Formula & Symmetry & Case & Functional & Remark & Result \\
\hline
Fe2CoMn3 & P2/m & - & v2-sregTM & - & calculated band gap 0.0 eV \\
ScCr2Ge2 & I4/mmm & -0.5% biaxial strain in the (001) plane & SOGGA & - & density of states within about 0.2 eV of the Fermi level 0.511 states/eV per atom; largest spin moment on one atom 1.901 μB; energy relative to the unstrained cell 0.603 meV/atom; mean in-plane stress, positive in tension -0.940 GPa \\
NbPdSi & Pnma & -2.4% biaxial strain in the (010) plane & r2SCAN & - & energy relative to the unstrained cell 13.72 meV/atom; mean in-plane stress, positive in tension -6.385 GPa \\
LiHg2GaSe4 & I-4 & - & HSE06 & - & mean electron mass 0.14 m_e \\
monoclinic Zr$_{4}$Pt$_{4}$SnGeSi$_{2}$ & Pm, monoclinic & [001] axis strained uniaxially by +1.2% & HSE06 & - & volume 20 Å³/atom \\
hexagonal Y$_{2}$CN$_{2}$O$_{2}$ & P6$_{3}$/mmc, hexagonal & - & WC & - & energy of formation -2.3 eV/atom \\
In2AsP & P4/mmm & +2.25% shear strain between [001] and [110] & rVV10 & doubtful: the k-mesh, or the interpolation on it, may be too coarse & energy relative to the unstrained cell 0.728 meV/atom; shear stress 0.487 GPa \\
alpha-SrSiO3 & C2/c & -1.5% biaxial strain in the (010) plane & PBEsol & - & energy relative to the unstrained cell 3.264 meV/atom; mean in-plane stress, positive in tension -2.195 GPa \\
orthorhombic TaVAl$_{6}$ & Amm2, orthorhombic & - & BEEF-vdW & - & calculated band gap 0.0 eV \\
cubic Au$_{12}$Zn$_{3}$Cu & Im-3m, cubic & -2.4% biaxial strain parallel to (001) & PBEsol & - & volume 16 Å³/atom \\
tetragonal TlNa$_{2}$AgO$_{2}$ & I4/mmm, tetragonal & - & MS0 & - & volume 17 Å³/atom \\
trigonal HfSn$_{4}$Se$_{10}$ & P-3m1, trigonal & +1% biaxial strain parallel to (0001) & rev-vdW-DF2 & - & mean electron mass 0.38 m_e \\
orthorhombic Cs$_{2}$KRbMg$_{2}$Cd$_{2}$Sb$_{4}$ & Fmm2, orthorhombic & [100] axis strained uniaxially by -1.2% & PBEsol & - & energy relative to the unstrained cell 0.701 meV/atom; uniaxial stress, positive in tension -0.554 GPa \\
HfTi3SiC2 & Cmcm & - & WC & doubtful: it includes the strain energy of another functional's geometry & energy of formation -0.9 eV/atom \\
cubic TiPdNi$_{4}$ & F-43m, cubic & [001] axis strained uniaxially by +2.4% & LDA & - & density of states within about 0.2 eV of the Fermi level 1.093 states/eV per atom \\
tetragonal Au$_{4}$Cu$_{4}$Ge & I4/mmm, tetragonal & - & MACE-MPA-0 (machine-learned potential) & - & bulk modulus 118 GPa \\